Calculated properties

Co3GeSi2Ti3 (space group P-62m, hexagonal) / WC / net magnetic moment μ: 0.0 μB/atom
O4VW (space group Pmn2_1, orthorhombic), +1.5% (010) biaxial strain / DFT (PBE) / net magnetic moment μ: 0.3 μB/atom
Cr3GeNa3O8 (space group P2/m, monoclinic), +2% uniaxial strain parallel to [010] / PW91 / net magnetic moment μ: 0.2 μB/atom
Nb2O8VW (space group Pm, monoclinic), +3% uniaxial strain parallel to [100] / hybrid DFT (HSE06) / net magnetic moment μ: 0.2 μB/atom
Mn2SSe (space group C222, orthorhombic), [001], [100] shear strain component = +1.12% / DFT (PBE) / net magnetic moment μ: 0.0 μB/atom
Ga3In2Sb6Ti (space group Pmm2, orthorhombic) / DFT (PBEsol) / net magnetic moment μ: 0.1 μB/atom
VSSe (space group P-6m2), -1% biaxial strain in the (0001) plane / LDA (VWN) / net magnetic moment μ: 0.0 μB/atom
S3Se5V2W2 (space group P3m1, trigonal) / PBE+D3(BJ) / net magnetic moment μ: 0.1 μB/atom
Fe2Mn (space group C2/m, monoclinic), -2.4% biaxial (010) strain at constant perpendicular cell length / DFT (PBEsol) / net magnetic moment μ: 0.0 μB/atom
Nb3NiSe6 (space group P6_322, hexagonal) / SCAN (remark: not the ground state) / net magnetic moment μ: 0.2 μB/atom
AuCoCuIn (space group F-43m, cubic), -2.4% (110) biaxial strain / DFT (PBE) / net magnetic moment μ: 0.1 μB/atom
MgMn2S4 (space group Fd-3m, cubic) / DFT (PBEsol) / net magnetic moment μ: 0.6 μB/atom